DFT results

Formula	Space group	Case	Functional	Remark	Result
Ta<sub>2</sub>Se<sub>3</sub>	P2<sub>1</sub>/m	(110)-oriented surface, slab thickness = 11.9 Å	r²SCAN	-	mean nearest-neighbour distance 2.504 angstrom; geometric slab thickness excluding atomic radii 11.07 angstrom; shortest interatomic distance 2.387 angstrom
NiCu	C2/m	(001) surface, 17.0 Å film	PBEsol	-	mean nearest-neighbour distance 2.435 angstrom; geometric slab thickness excluding atomic radii 15.79 angstrom; shortest interatomic distance 2.415 angstrom
In<sub>2</sub>SiS<sub>3</sub>	P-1	two-dimensional (2D) nanosheet, 3 monolayers	rVV10	-	mean nearest-neighbour distance 2.399 angstrom; out-of-plane distance between the outermost atoms 16.08 angstrom; mean interlayer spacing ⟨d⟩ 5.901 angstrom
Rh	-	(001) slab, ≈9 Å thick, Rh → Ru substitution at the outermost Rh sites	PBEsol	-	mean nearest-neighbour distance 2.611 angstrom; out-of-plane distance between the outermost atoms 7.429 angstrom; substituent–host NN distance in the slab 2.594 angstrom
SnLiBr<sub>3</sub>	P2<sub>1</sub>/m	(010)-oriented surface, slab thickness = 6.5 Å	r²SCAN	-	mean nearest-neighbour distance 2.550 angstrom; geometric slab thickness excluding atomic radii 4.320 angstrom; shortest interatomic distance 2.409 angstrom
RuCs<sub>4</sub>O<sub>4</sub>	I4/m	(001)-oriented surface, slab thickness = 5.9 Å	HSE06	not the ground state	mean nearest-neighbour distance 2.235 angstrom; geometric slab thickness excluding atomic radii 3.358 angstrom; shortest interatomic distance 1.880 angstrom
SnHfSe<sub>2</sub>Te<sub>2</sub>	C2/m	(100)-oriented surface, slab thickness = 18.6 Å	PBEsol	-	mean nearest-neighbour distance 2.765 angstrom; geometric slab thickness excluding atomic radii 15.94 angstrom; shortest interatomic distance 2.640 angstrom
In<sub>2</sub>Ti<sub>4</sub>Hf<sub>2</sub>C	I4/mmm	(101)-oriented surface, slab thickness = 14.7 Å	r²SCAN	-	mean nearest-neighbour distance 2.325 angstrom; geometric slab thickness excluding atomic radii 12.91 angstrom; shortest interatomic distance 2.075 angstrom
CdS	R3m	(11-20)-oriented surface, slab thickness = 6.2 Å	HSE06	-	mean nearest-neighbour distance 2.481 angstrom; geometric slab thickness excluding atomic radii 4.405 angstrom; shortest interatomic distance 2.448 angstrom
In<sub>2</sub>Ni	Fddd	(010)-oriented surface, slab thickness = 7.0 Å	r²SCAN	-	mean nearest-neighbour distance 2.598 angstrom; geometric slab thickness excluding atomic radii 6.271 angstrom; shortest interatomic distance 2.522 angstrom
MoWVGe<sub>6</sub>	Fmm2	(100)-oriented surface, slab thickness = 7.0 Å	r²SCAN	-	mean nearest-neighbour distance 2.597 angstrom; geometric slab thickness excluding atomic radii 4.848 angstrom; shortest interatomic distance 2.542 angstrom
Al<sub>4</sub>Ni<sub>2</sub>Co	C2/m	(100)-oriented surface, slab thickness = 8.8 Å	r²SCAN	-	mean nearest-neighbour distance 2.396 angstrom; geometric slab thickness excluding atomic radii 7.756 angstrom; shortest interatomic distance 2.367 angstrom
CsZnBr3	C2/m	(001) surface, 11.6 Å film	HSE06	-	mean nearest-neighbour distance 2.661 angstrom; geometric slab thickness excluding atomic radii 8.779 angstrom; shortest interatomic distance 2.362 angstrom
CrPdAs	Pnma	(001) surface, 15.1 Å film	PBEsol	-	mean nearest-neighbour distance 2.459 angstrom; geometric slab thickness excluding atomic radii 13.37 angstrom; shortest interatomic distance 2.404 angstrom
ordered Cd<sub>0.5</sub>Hg<sub>0.5</sub>Te	P3m1	(11-20)-oriented surface, slab thickness = 11.5 Å	HSE06	-	mean nearest-neighbour distance 2.793 angstrom; geometric slab thickness excluding atomic radii 9.637 angstrom; shortest interatomic distance 2.747 angstrom
CuPtCo	P4mm	(110)-oriented surface, slab thickness = 7.6 Å	r²SCAN	-	mean nearest-neighbour distance 2.485 angstrom; geometric slab thickness excluding atomic radii 5.876 angstrom; shortest interatomic distance 2.345 angstrom
Ti4NbN4	I4/m	(100) surface, 6.7 Å film	r²SCAN	-	mean nearest-neighbour distance 1.997 angstrom; geometric slab thickness excluding atomic radii 6.001 angstrom; shortest interatomic distance 1.932 angstrom
Co<sub>9</sub>MoTa<sub>2</sub>	P-3m1	(0001)-oriented surface, slab thickness = 6.2 Å	r²SCAN	-	mean nearest-neighbour distance 2.499 angstrom; geometric slab thickness excluding atomic radii 4.197 angstrom; shortest interatomic distance 2.480 angstrom
MgGa2	I4/mmm	(110) surface, 8.6 Å film	r²SCAN	-	mean nearest-neighbour distance 2.822 angstrom; geometric slab thickness excluding atomic radii 6.609 angstrom; shortest interatomic distance 2.691 angstrom
AuPdYMg	-	(110) slab, ≈12 Å thick, Au → Ag substitution at the outermost Au sites	PBEsol	-	mean nearest-neighbour distance 2.822 angstrom; out-of-plane distance between the outermost atoms 9.785 angstrom; substituent–host NN distance in the slab 2.871 angstrom
RhIn4	P4/mmm	(001) surface, 12.0 Å film	r²SCAN	-	mean nearest-neighbour distance 2.726 angstrom; geometric slab thickness excluding atomic radii 9.010 angstrom; shortest interatomic distance 2.704 angstrom
In<sub>2</sub>S<sub>3</sub>	Fddd	(010)-oriented surface, slab thickness = 10.7 Å	r²SCAN	-	mean nearest-neighbour distance 2.537 angstrom; geometric slab thickness excluding atomic radii 9.204 angstrom; shortest interatomic distance 2.473 angstrom
Ti<sub>3</sub>Ge<sub>2</sub>	P4/mbm	(100)-oriented surface, slab thickness = 10.1 Å	r²SCAN	-	mean nearest-neighbour distance 2.588 angstrom; geometric slab thickness excluding atomic radii 8.748 angstrom; shortest interatomic distance 2.558 angstrom
RhIrMg<sub>4</sub>Ge<sub>2</sub>	P-6m2	(11-20)-oriented surface, slab thickness = 10.7 Å	r²SCAN	-	mean nearest-neighbour distance 2.605 angstrom; geometric slab thickness excluding atomic radii 8.785 angstrom; shortest interatomic distance 2.325 angstrom
YI<sub>3</sub>	R-3	two-dimensional (2D) nanosheet, 2 monolayers	HSE06+D3	-	mean nearest-neighbour distance 3.026 angstrom; out-of-plane distance between the outermost atoms 10.65 angstrom; mean interlayer spacing ⟨d⟩ 7.147 angstrom
ZrHf<sub>4</sub>STe<sub>9</sub>	Cm	two-dimensional (2D) nanosheet, 2 monolayers	r²SCAN+D3(BJ)	-	mean nearest-neighbour distance 2.811 angstrom; out-of-plane distance between the outermost atoms 10.41 angstrom; mean interlayer spacing ⟨d⟩ 6.775 angstrom
Ga	Cmcm	(010)-oriented surface, slab thickness = 12.0 Å	r²SCAN	-	mean nearest-neighbour distance 2.723 angstrom; geometric slab thickness excluding atomic radii 10.07 angstrom; shortest interatomic distance 2.691 angstrom
Mo<sub>3</sub>V<sub>8</sub>	C2/m	(100)-oriented surface, slab thickness = 10.7 Å	r²SCAN	-	mean nearest-neighbour distance 2.474 angstrom; geometric slab thickness excluding atomic radii 9.861 angstrom; shortest interatomic distance 2.352 angstrom
Sr5Ca	Pmmn	(010) surface, 6.2 Å film	r²SCAN	-	mean nearest-neighbour distance 4.091 angstrom; geometric slab thickness excluding atomic radii 4.052 angstrom; shortest interatomic distance 4.052 angstrom
NiCoSi<sub>2</sub>	P2<sub>1</sub>	(001)-oriented surface, slab thickness = 13.3 Å	r²SCAN	-	mean nearest-neighbour distance 2.296 angstrom; geometric slab thickness excluding atomic radii 11.83 angstrom; shortest interatomic distance 2.260 angstrom
Au<sub>5</sub>Co	P4/mmm	(110)-oriented surface, slab thickness = 8.1 Å	PBEsol	-	mean nearest-neighbour distance 2.703 angstrom; geometric slab thickness excluding atomic radii 6.164 angstrom; shortest interatomic distance 2.528 angstrom
Cu2ZnSiSSe3	Cm	(010) surface, 7.7 Å film	HSE06	-	mean nearest-neighbour distance 2.259 angstrom; geometric slab thickness excluding atomic radii 8.039 angstrom; shortest interatomic distance 2.163 angstrom